According to HSE06 on r²SCAN+rVV10 geometries, antipolar orthorhombic (Pbca) Hf0.5Zr0.5O2 with Ge on 6.25% of the cation sites and uncompensated vacancies on 3.12% of the O sites (stress-free, one quasi-random Hf15Zr15Ge2O62 cell) (remark: not checked against measurements) has a calculated band gap (counting any defect levels) of 3.78 eV.

According to HSE06 on r²SCAN+rVV10 geometries, rock salt Al0.67Sc0.33N with Lu on 16.7% of the cation sites (stress-free, one quasi-random Al24Sc16Lu8N48 cell) (remark: this method missed its lab check) has a calculated band gap (counting any defect levels) of 1.74 eV.

According to optB86b-vdW, 5L MoS₂ (AbA/BaB/AbA/BaB/AbA stacking) (sites labeled bottom to top, uppercase for anions and lowercase for cations) (remark: not checked against measurements) has a calculated band gap of 0.97 eV.

According to HSE06 on r²SCAN+rVV10 geometries, polar o-HfO₂ with 6.25% of the cations replaced by Sr and 3.12% of the O sites left vacant as compensation (zero external stress, random alloy modelled by one Hf₃₀Sr₂O₆₂ SQS) (remark: not checked against measurements) has a calculated band gap (counting any defect levels) of 5.20 eV.

At the HSE06 on r²SCAN+rVV10 geometries level, Zn/Zr co-substituted wurtzite AlN with cation-site fractions of 16.7% Zn and 16.7% Zr ((0001) film, equibiaxial strain 0%, one SQS realization, cell contents Al₃₂Zn₈Zr₈N₄₈) (remark: this method missed its lab check) shows a calculated band gap (counting any defect levels) of 2.98 eV.

According to HSE06, tetragonal (P42/nmc) HfO2 with Sc on 6.25% of the cation sites and Ta on 6.25% of the cation sites (stress-free, one quasi-random Hf28Sc2Ta2O64 cell) (remark: not checked against measurements; the tetragonal cell is distorted, and is tetragonal only on average) has a calculated band gap (counting any defect levels) of 5.55 eV.

According to r²SCAN+rVV10, wurtzite AlN with 8.33% Y on the cation sublattice, the Y atoms occupying only every other basal plane (fully relaxed Al₄₄Y₄N₄₈ supercell) (remark: the same calculation in HSE06 missed its lab check) has a calculated band gap (counting any defect levels) of 4.17 eV.

At the LDA level, antipolar orthorhombic (Pbca) Hf0.5Zr0.5O2 with Al on 6.25% of the cation sites, compensating vacancies on 1.56% of the O sites and uncompensated vacancies on 1.56% of the O sites (stress-free, one quasi-random Hf15Zr15Al2O62 cell) (remark: not checked against measurements) shows a calculated band gap (counting any defect levels) of 1.26 eV.

At the HSE06 on r²SCAN+rVV10 geometries level, zincblende Ga₀.₇₅Sc₀.₂₅N with 8.33% Gd cation substitution (zero external stress, random alloy modelled by one Ga₃₂Sc₁₂Gd₄N₄₈ SQS) (remark: this method missed its lab check; 4f levels left out) shows a calculated band gap (counting any defect levels) of 3.37 eV.

At the optB86b-vdW level, 3-layer WSe₂ with AbA CaC AbA stacking (sites labeled bottom to top, uppercase for anions and lowercase for cations) (remark: not checked against measurements) shows a calculated band gap of 1.20 eV.

According to LDA, charge-compensated Mg-doped tetragonal Hf₀.₅Zr₀.₅O₂ (P42/nmc) with Mg on 3.12% of cation sites and vacancies on 1.56% of O sites (epitaxially strained to the (111) plane of the polar phase at -1% biaxial strain, in its own lowest-energy orientation, single Zr₁₆Hf₁₅MgO₆₃ SQS) (remark: not checked against measurements; the tetragonal cell is distorted, and is tetragonal only on average) has a calculated band gap (counting any defect levels) of 4.07 eV.

At the r²SCAN+rVV10 level, rutile-type TiO₂ with 2 substitutional Al on the Ti sublattice and 1 vacancy on the O sublattice per 16-formula-unit cell (lowest arrangement found, (001) film at -1% biaxial strain, space group Fmm2) (remark: not checked against measurements; the rutile cell can't hold a distortion that may lower it) shows a calculated band gap of 2.32 eV.

According to LDA, wurtzite Al0.75Sc0.25N with Y on 16.7% of the cation sites ((0001) film at 0% biaxial strain, one quasi-random Al28Sc12Y8N48 cell) (remark: the same calculation in HSE06 missed its lab check) has a calculated band gap (counting any defect levels) of 2.84 eV.

At the HSE06 level, wurtzite AlN with Li on 4.17% of the cation sites and Ta on 4.17% of the cation sites (stress-free, one quasi-random Al44Li2Ta2N48 cell) (remark: this method missed its lab check) shows a calculated band gap (counting any defect levels) of 3.78 eV.

At the HSE06 on r²SCAN+rVV10 geometries level, charge-compensated Dy-doped tetragonal HfO₂ (P42/nmc) with Dy on 6.25% of cation sites and vacancies on 1.56% of O sites (zero external stress, random alloy modelled by one Hf₃₀Dy₂O₆₃ SQS) (remark: not checked against measurements; 4f levels left out) shows a calculated band gap (counting any defect levels) of 6.11 eV.

According to HSE06 on r²SCAN+rVV10 geometries, ZrO₂ + 6.25 at.% Ge (cation basis), orthorhombic Pbca, antipolar (epitaxially strained to the (001) plane of the polar phase at -1% biaxial strain, in its own lowest-energy orientation, single Zr₃₀Ge₂O₆₄ SQS) (remark: not checked against measurements) has a calculated band gap (counting any defect levels) of 4.97 eV.